Simulation summary

| compound | space group | theory | result |
|---|---|---|---|
| Cu1 Ge1 Hf4 | I422, no. 97 | r2SCAN meta-GGA | average QTAIM atomic volume of Hf 18.4 Å^3; average QTAIM atomic volume of Cu 18.0 Å^3; average QTAIM atomic volume of Ge 21.7 Å^3 |
| Au6 Sc1 Zr2 | C2/m, no. 12 | r2SCAN meta-GGA | average QTAIM atomic volume of Sc 10.3 Å^3; average QTAIM atomic volume of Zr 13.4 Å^3; average QTAIM atomic volume of Au 22.0 Å^3 |
| CaCrFeC2 | I-4m2 | r2SCAN meta-GGA | average QTAIM atomic volume of Ca 13.4 Å^3; average QTAIM atomic volume of Cr 9.5 Å^3; average QTAIM atomic volume of Fe 10.4 Å^3; average QTAIM atomic volume of C 14.6 Å^3 |
| Ga2 Se1 Si1 | I-42d, no. 122 | r2SCAN meta-GGA | average QTAIM atomic volume of Ga 18.8 Å^3; average QTAIM atomic volume of Si 24.1 Å^3; average QTAIM atomic volume of Se 30.9 Å^3 |